Calculated properties

α-cristobalite SiO₂(101) with a single-silanol surface concentration of 4.9 × 10¹⁴ cm⁻², reaction Zr-O-H* + Sn(NMe2)4 → Zr-O-Sn(NMe2)3* + HNMe2 (next cycle's ligand exchange; following O-H* + ZrCl4 → O-ZrCl3* + HCl and then O-ZrCl3* + H2O → O-ZrCl2(OH)* + HCl and then O-ZrCl2(OH)* + H2O → O-ZrCl(OH)2* + HCl and then O-ZrCl(OH)2* + H2O → O-Zr(OH)3* + HCl; the grafted Zr is bonded to one O and one OH of the surface), 1.63 nm² cell / r²SCAN+rVV10 / zero-point energy correction to the activation barrier from the adsorbed state: -0.07 eV / ZPE contribution to the barrier height measured from the separated reactants: -0.06 eV / ZPE(adsorbed pre-reaction complex) − ZPE(separated reactants): 0.01 eV / reaction zero-point energy change ΔZPE (infinitely separated reactants to infinitely separated products): 0.01 eV